Calculated properties

1. rhombohedral CdHg2ZnS4 (cadmium mercury zinc sulfide) (space group R3m), substitutional gallium on the zinc site, sublattice concentration 1/4: hybrid DFT (HSE06) calculated widest band gap in the vicinity of the Fermi level 0.961 eV, calculated gap between the highest occupied and lowest unoccupied levels 0.000 eV
2. monoclinic Zn2Sn2P3Sb (space group C2), substitutional lithium on the zinc site, doped with 12.5% lithium: optB88-vdW calculated widest band gap in the vicinity of the Fermi level 0.385 eV, calculated gap between the highest occupied and lowest unoccupied levels 0.000 eV
3. tetragonal Y2O2BrI (space group P4mm): evGW@r2SCAN calculated widest band gap in the vicinity of the Fermi level 5.698 eV, calculated gap between the highest occupied and lowest unoccupied levels 5.698 eV
4. karrooite (MgTi2O5) (space group Cmcm), C substituting for O (next to 2 Mg and 2 Ti), 1 in 30: hybrid DFT (HSE06) calculated widest band gap in the vicinity of the Fermi level 2.195 eV, calculated gap between the highest occupied and lowest unoccupied levels 2.195 eV, net spin magnetisation per cell 2 μ_B, maximum atom-resolved spin moment 1.119 μ_B; vs observed: undoped MgTi2O5 (Cmcm): band gap = 3.6 eV (298 K)
5. monoclinic CsBiO2 (cesium bismuth oxide) (space group C2/c): DFT (r2SCAN) calculated widest band gap in the vicinity of the Fermi level 2.738 eV, calculated gap between the highest occupied and lowest unoccupied levels 2.738 eV
6. orthorhombic zinc metasilicate (space group Ibam): hybrid DFT (HSE06) calculated widest band gap in the vicinity of the Fermi level 5.388 eV, calculated gap between the highest occupied and lowest unoccupied levels 5.388 eV
7. monoclinic NaOH (space group P21/m), Mg substituting for Na, 1 in 8: hybrid DFT (HSE06) calculated widest band gap in the vicinity of the Fermi level 3.172 eV, calculated gap between the highest occupied and lowest unoccupied levels 0.000 eV
8. triclinic CaHBr2 (space group P-1), substitutional iodine on the bromine site (site 2 of 2), sublattice concentration 1/16: hybrid DFT (HSE06) calculated widest band gap in the vicinity of the Fermi level 6.086 eV, calculated gap between the highest occupied and lowest unoccupied levels 6.086 eV